Simulation summary

| formula | space group | system | method | remark | net magnetic moment of the simulation cell (spin only) [μB] |
|---|---|---|---|---|---|
| barium oxide | P4₂/mnm, no. 136 | lanthanum at the barium position (LaBa), 1 of 16 replaced | DD-RSH-CAM | doubtful | 1 |